{"compound": "a-In-Zn-O (cation ratio In:Zn = 1:5)", "system": "Zn atom (bonded to 4 O; to 5 O without the defect; 2.55 Å from the defect) at interstitial H (charge -1; as a hydroxyl; nearest metals Zn at 2.5 Å, Zn at 2.5 Å, Zn at 2.6 Å, Zn at 2.7 Å and In at 2.9 Å)", "method": "r2SCAN", "remark": "such values missed their lab check; a learned potential made the glass; it may ionize in a larger cell; metals trap two of the electrons, and in HSE06 such forms are almost never as stable as charge +1; includes a lasting rearrangement of the glass", "quadrupole coupling C_Q of ⁶⁷Zn [MHz]": 33.8, "field-gradient asymmetry η": 0.63}
{"compound": "amorphous multicomponent oxide with In, Ga and Zn cations in a mole ratio of 1:4:1", "system": "Zn atom (bonded to 4 O; to 5 O without the defect; 3.74 Å from the defect) at an O vacancy (charge +2; the missing O was bonded to 2 Ga and 1 Zn; nearest metals Ga at 2.0 Å, Ga at 2.3 Å, Ga at 2.6 Å, Zn at 2.7 Å and In at 3.4 Å)", "method": "HSE06 on r2SCAN geometries", "remark": "such values missed their lab check; a learned potential made the glass; includes a lasting rearrangement of the glass", "quadrupole coupling C_Q of ⁶⁷Zn [MHz]": 20.6}
{"compound": "amorphous multicomponent oxide with In, Ga and Zn cations in a mole ratio of 2:1:3", "system": "Zn atom (bonded to 4 O; 2.55 Å from the defect) at interstitial H (charge +1; as a hydroxyl; nearest metals Zn at 2.4 Å, Zn at 2.5 Å, Zn at 2.6 Å, Ga at 2.9 Å and Zn at 3.2 Å)", "method": "LAK on r2SCAN geometries", "remark": "such values missed their lab check; a learned potential made the glass; includes a lasting rearrangement of the glass", "quadrupole coupling C_Q of ⁶⁷Zn [MHz]": 11.5}
{"compound": "amorphous multicomponent oxide with In, Ga and Zn cations in a mole ratio of 1:3:6", "system": "Zn atom (bonded to 4 O; 2.72 Å from the defect) at interstitial H (charge +1; as a hydroxyl; nearest metals Ga at 2.4 Å, Ga at 2.5 Å, Zn at 2.6 Å, Zn at 2.7 Å and Ga at 2.9 Å)", "method": "r2SCAN", "remark": "such values missed their lab check; a learned potential made the glass", "quadrupole coupling C_Q of ⁶⁷Zn [MHz]": -14.2, "field-gradient asymmetry η": 0.64}
{"compound": "amorphous multicomponent oxide with In, Ga and Zn cations in a mole ratio of 3:1:1", "system": "Zn atom (bonded to 3 O; to 4 O without the defect; 3.44 Å from the defect) at an O vacancy holding two H (charge +2; as one H on metal and a hydroxyl; the missing O was bonded to 2 In and 1 Ga; nearest metals Ga at 1.7 Å, In at 2.3 Å, In at 2.9 Å, In at 3.3 Å and Zn at 3.4 Å)", "method": "HSE06 on r2SCAN geometries", "remark": "such values missed their lab check; a learned potential made the glass; includes a lasting rearrangement of the glass", "quadrupole coupling C_Q of ⁶⁷Zn [MHz]": 46.8}
{"compound": "amorphous multicomponent oxide with In, Ga and Zn cations in a mole ratio of 1:1:4", "system": "Zn atom (bonded to 4 O at 1.91 to 2.08 Å), pristine, quenched model 5", "method": "LAK on r2SCAN geometries", "remark": "such values missed their lab check; a learned potential made the glass", "quadrupole coupling C_Q of ⁶⁷Zn [MHz]": 24.3}
{"compound": "a-In-Zn-O (cation ratio In:Zn = 2:1)", "system": "Zn atom (bonded to 3 O; to 4 O without the defect; 2.75 Å from the defect) at interstitial H (charge -1; as a hydroxyl; nearest metals In at 2.4 Å, In at 2.6 Å, Zn at 2.7 Å, Zn at 2.7 Å and In at 2.8 Å)", "method": "r2SCAN", "remark": "such values missed their lab check; a learned potential made the glass; it may ionize in a larger cell; metals trap two of the electrons, and in HSE06 such forms are almost never as stable as charge +1", "quadrupole coupling C_Q of ⁶⁷Zn [MHz]": 31.8, "field-gradient asymmetry η": 0.71}
{"compound": "a-Ga-Zn-O (cation ratio Ga:Zn = 1:1)", "system": "Zn atom (bonded to 4 O; 3.85 Å from the defect) at an O vacancy (charge +2; the missing O was bonded to 2 Ga and 1 Zn; nearest metals Zn at 1.5 Å, Ga at 2.1 Å, Ga at 2.9 Å, Zn at 3.1 Å and Ga at 3.3 Å)", "method": "HSE06 on r2SCAN geometries", "remark": "such values missed their lab check; a learned potential made the glass; includes a lasting rearrangement of the glass", "quadrupole coupling C_Q of ⁶⁷Zn [MHz]": -29.8}
{"compound": "a-In-Zn-O (cation ratio In:Zn = 1:2)", "system": "Zn atom (bonded to 4 O; 3.19 Å from the defect) at an O vacancy (charge 0; the missing O was bonded to 2 In and 2 Zn; nearest metals Zn at 1.5 Å, Zn at 1.6 Å, In at 2.3 Å, In at 2.6 Å and Zn at 2.9 Å)", "method": "LAK on r2SCAN geometries", "remark": "such values missed their lab check; a learned potential made the glass", "quadrupole coupling C_Q of ⁶⁷Zn [MHz]": 28.1}
{"compound": "a-Ga-Zn-O (cation ratio Ga:Zn = 1:5)", "system": "Zn atom (bonded to 4 O; 3.95 Å from the defect) at interstitial H (charge -1; as a hydroxyl; nearest metals Zn at 2.5 Å, Zn at 2.6 Å, Zn at 2.7 Å, Zn at 2.8 Å and Zn at 2.9 Å)", "method": "HSE06 on r2SCAN geometries", "remark": "such values missed their lab check; a learned potential made the glass; metals trap two of the electrons, and in HSE06 such forms are almost never as stable as charge +1; includes a lasting rearrangement of the glass", "quadrupole coupling C_Q of ⁶⁷Zn [MHz]": 14.1}
{"compound": "amorphous Ga-Zn oxide (Ga:Zn = 1:2)", "system": "Zn atom (bonded to 4 O; to 5 O without the defect; 3.68 Å from the defect) at interstitial H (charge +1; as a hydroxyl; nearest metals Zn at 2.3 Å, Zn at 2.5 Å, Ga at 2.6 Å, Zn at 2.8 Å and Zn at 2.9 Å)", "method": "LAK on r2SCAN geometries", "remark": "such values missed their lab check; a learned potential made the glass", "quadrupole coupling C_Q of ⁶⁷Zn [MHz]": 15.8}
{"compound": "a-Ga-Zn-O (cation ratio Ga:Zn = 2:1)", "system": "Zn atom (neighbours O at 1.95, 1.96 and 2.10 Å; H at 1.64 Å; nearest metal Ga at 2.91 Å; 1.64 Å from the defect) at an O vacancy holding one H (charge +1; as H on metal; the missing O was bonded to 2 Ga and 1 Zn; nearest metals Ga at 1.6 Å, Zn at 1.9 Å, Ga at 2.1 Å, Zn at 3.4 Å and Zn at 3.7 Å)", "method": "LAK on r2SCAN geometries", "remark": "such values missed their lab check; a learned potential made the glass", "quadrupole coupling C_Q of ⁶⁷Zn [MHz]": 21.0, "field-gradient asymmetry η": 0.33}
{"compound": "low-density non-crystalline InGaZnO4 (mass density 4.75 g/cm³)", "system": "Zn atom (bonded to 4 O; 2.57 Å from the defect) at interstitial H (charge -1; as a hydroxyl; nearest metals Zn at 2.6 Å, Zn at 2.7 Å, In at 3.0 Å, Ga at 3.5 Å and In at 3.8 Å)", "method": "LAK on r2SCAN geometries", "remark": "such values missed their lab check; a learned potential made the glass; the structure isn't a minimum in HSE06; metals trap two of the electrons, and in HSE06 such forms are almost never as stable as charge +1; includes a lasting rearrangement of the glass; the sign means little, as η is near 1", "quadrupole coupling C_Q of ⁶⁷Zn [MHz]": 21.5}
{"compound": "amorphous multicomponent oxide with In, Ga and Zn cations in a mole ratio of 1:1:2", "system": "Zn atom (bonded to 4 O; 3.36 Å from the defect) at an O vacancy holding two H (charge 0; as two H on metals; the missing O was bonded to 2 In and 2 Zn; nearest metals Zn at 1.8 Å, In at 2.2 Å, In at 2.4 Å, Zn at 2.6 Å and Ga at 3.3 Å)", "method": "r2SCAN", "remark": "such values missed their lab check; a learned potential made the glass", "quadrupole coupling C_Q of ⁶⁷Zn [MHz]": -11.5, "field-gradient asymmetry η": 0.78}
{"compound": "a-In-Zn-O (cation ratio In:Zn = 1:3)", "system": "Zn atom (bonded to 4 O; 2.20 Å from the defect) at an O vacancy (charge +2; the missing O was bonded to 1 In and 3 Zn; nearest metals Zn at 2.2 Å, Zn at 2.2 Å, In at 2.6 Å, Zn at 2.6 Å and Zn at 3.5 Å)", "method": "HSE06 on r2SCAN geometries", "remark": "such values missed their lab check; a learned potential made the glass", "quadrupole coupling C_Q of ⁶⁷Zn [MHz]": 20.9}
{"compound": "amorphous multicomponent oxide with In, Ga and Zn cations in a mole ratio of 3:2:1", "system": "Zn atom (bonded to 3 O and 1 H; to 4 O without the defect; 1.62 Å from the defect) at an O vacancy holding one H (charge +1; as H on metal; the missing O was bonded to 1 In, 1 Ga and 2 Zn; nearest metals Ga at 1.9 Å, Zn at 2.3 Å, In at 2.5 Å, Zn at 2.6 Å and Ga at 3.2 Å)", "method": "r2SCAN", "remark": "such values missed their lab check; a learned potential made the glass; includes a lasting rearrangement of the glass; the sign means little, as η is near 1", "quadrupole coupling C_Q of ⁶⁷Zn [MHz]": 18.5, "field-gradient asymmetry η": 0.96}
{"compound": "amorphous multicomponent oxide with In, Ga and Zn cations in a mole ratio of 5:1:6", "system": "Zn atom (bonded to 4 O; 3.60 Å from the defect) at interstitial H (charge +1; as a hydroxyl; nearest metals Ga at 2.6 Å, In at 2.7 Å, In at 2.8 Å, In at 2.9 Å and Zn at 3.3 Å)", "method": "HSE06 on r2SCAN geometries", "remark": "such values missed their lab check; a learned potential made the glass", "quadrupole coupling C_Q of ⁶⁷Zn [MHz]": -26.0}
{"compound": "amorphous multicomponent oxide with In, Ga and Zn cations in a mole ratio of 5:1:3", "system": "Zn atom (bonded to 4 O at 1.91 to 2.12 Å), pristine, quenched model 6", "method": "r2SCAN with semicore states", "remark": "such values missed their lab check; a learned potential made the glass", "quadrupole coupling C_Q of ⁶⁷Zn [MHz]": 26.1}